First-principles data

DFT (r2SCAN) gives tetragonal LuZn4 (I4/mmm) an E_f of -0.29 eV/atom.
r2SCAN+rVV10 gives monoclinic AcNPb (C2/m) an E_f of -0.80 eV/atom.
DFT-PBE gives SrRhAl4Si2 (P4/mmm) (no spin) an E_f of -0.53 eV/atom.
DFT (r2SCAN) predicts that trigonal C3U5Zr (P3m1) has an E_f of -0.29 eV/atom.
DFT (r2SCAN) gives orthorhombic B4HNiTa3 (Pmmm) an E_f of -0.62 eV/atom.
DFT-PBE gives cubic AsMnPd (F-43m) an E_f of -0.17 eV/atom.
DFT-PBE predicts that hexagonal B2Co3U (P6/mmm) has an E_f of -0.44 eV/atom.
r2SCAN+U gives cubic Cu4Fe3O12 (Im-3) an E_f of -0.81 eV/atom.
r2SCAN+rVV10 predicts that tetragonal GePbTe4Tl2 (I-42m) has an E_f of -0.28 eV/atom.
r2SCAN+rVV10 gives tetragonal AlLiTe4Zn2 (I-4) an E_f of -0.67 eV/atom.
hybrid DFT (HSE06) predicts that orthorhombic GaH2Rb (Cmcm) has an E_f of -0.25 eV/atom.
DFT (r2SCAN) gives orthorhombic I3RbSn (Pnma) an E_f of -1.02 eV/atom.
hybrid DFT (HSE06) predicts that Gd2S3 (Pnma) has an E_f of -2.27 eV/atom.
r2SCAN0 gives tetragonal F5Li4Rb (I41/amd) an E_f of -3.13 eV/atom.
r2SCAN+rVV10 predicts that tetragonal CuLuOSe (P4/nmm) has an E_f of -2.15 eV/atom.
DFT (r2SCAN) gives monoclinic MgMnO7P2 (C2) an E_f of -2.56 eV/atom.
DFT (r2SCAN) gives wurtzite MnN an E_f of -0.41 eV/atom.
DFT (r2SCAN) gives Li3AlSiO5 (Cm) an E_f of -2.73 eV/atom.
DFT-PBE predicts that rhombohedral Be2HN (R-3m) has an E_f of -0.63 eV/atom.
r2SCAN+rVV10 gives rhombohedral AuCl2Cs (R-3m) (ISPIN = 1) an E_f of -1.32 eV/atom.
DFT (r2SCAN) gives monoclinic Cl3Er (C2/m) an E_f of -2.62 eV/atom. In experiments on it, the formation enthalpy is -237.69 kcal/mol (298 K, solution calorimetry).
DFT (r2SCAN) predicts that orthorhombic GaPtSc (Pnma) has an E_f of -1.15 eV/atom.
DFT (r2SCAN) predicts that defect chalcopyrite CdAl2Se4 (I-4) has an E_f of -0.97 eV/atom.
DFT (r2SCAN) predicts that trigonal Fe3GeKO7 (P3) has an E_f of -1.78 eV/atom.